Computed values

According to B3LYP-D4/C-PCM, the aqueous oxidation of the Ge-Si bond of Ge(OH)-Si at a corner of a ten-atom cage cut from silicon and capped with H, as on a (111) face, with Si elsewhere (a cluster model of SiGe) by peracetic acid (3 further explicit waters, etchant at 1 mol/L, multistep oxidation) (remark: this method missed its lab check; ωB97M-V's barriers for Ge and SiGe are far above those from measured etch rates) has a ΔG at 25 °C from the lower to the upper of the two points defining the ωB97M-V barrier of 70.1 kJ/mol.
According to B3LYP-D4/C-PCM, the Si(OSiH3)3-H + Br2 reaction in water oxidizing the Si-H bond (cluster model of silicon's native oxide) (concerted oxidation with 3 additional explicit waters, etchant concentration 1 mol L⁻¹) (remark: this method missed its lab check) has a ΔG at 25 °C from the lower to the upper of the two points defining the ωB97M-V barrier of 67.5 kJ/mol.
According to B3LYP-D4/C-PCM, the reaction SiH(SiH3)2-SiH3 + OH⁻ (Si-Si cleavage, aqueous, Si cluster model) (explicit solvation by 6 further H2O, 1 mol dm⁻³ etchant, by an associative mechanism) (remark: this method missed its lab check) has a ΔG at 25 °C from the lower to the upper of the two points defining the ωB97M-V barrier of 83.3 kJ/mol.
According to B3LYP-D4/C-PCM, the aqueous cleavage of the Si-O bond of Si(OH)2-O in the ring Si(OH)2O(SiH2O) (a cluster model of strained SiO2) by OH⁻ with N(CH3)4⁺ (3 further explicit waters, etchant at 1 mol/L, its parts already together, associative path) (remark: this method missed its lab check) has a ΔG at 25 °C from the lower to the upper of the two points defining the ωB97M-V barrier of 46.6 kJ/mol.
According to B3LYP-D4/C-PCM, OH⁻-induced splitting of the B–O bond in the borosilicate glass model B(OH)2-OSi(OH)3 under aqueous conditions (explicit solvation by 6 further H2O, 1 mol dm⁻³ etchant, by an associative mechanism) (remark: this method missed its lab check) has a ΔG at 25 °C from the lower to the upper of the two points defining the ωB97M-V barrier of 38.7 kJ/mol.
At the B3LYP-D4/C-PCM level, the aqueous cleavage of the Si-O bond of Si(OH)2F-OSiH3 (a cluster model of SiO2) by H3PO4 (2 further explicit waters, etchant at 1 mol/L, associative path) (remark: this method missed its lab check) shows a ΔG at 25 °C from the lower to the upper of the two points defining the ωB97M-V barrier of 52.3 kJ/mol.
According to B3LYP-D4/C-PCM, aqueous Si-N bond scission in Si(NH2)F2-NHSiH3 (a cluster representing silicon nitride) by H3PO4 in the presence of H3O⁺ (microsolvated by 3 additional H2O, c(preassociated etchant) = 1 mol/L, associative path) (remark: this method missed its lab check; probably overstates the barrier, as another protonated group would leave first; ωB97M-V's Si-N barriers are far below those from measured etch rates) has a ΔG at 25 °C from the lower to the upper of the two points defining the ωB97M-V barrier of 51.5 kJ/mol.
According to B3LYP-D4/C-PCM, the cleavage of the Si–N bond by aqueous H2F3⁻ in the Si(CH3)(OH)2-NHSiH3 cluster model of SiCN (explicit solvation by 3 further H2O, 1 mol dm⁻³ etchant, by an associative mechanism) (remark: this method missed its lab check; ωB97M-V's Si-N barriers are far below those from measured etch rates) has a ΔG at 25 °C from the lower to the upper of the two points defining the ωB97M-V barrier of 63.2 kJ/mol.